Computed values

Compound & Theory & Acceptor binding energy [eV] \\
\hline
WSe2:Nb ([Nb] = 10^20.3 cm⁻³, growth temperature 1100 °C, anion share 0.8) & HSE06 with PBEsol spin-orbit shift & 0.139 \\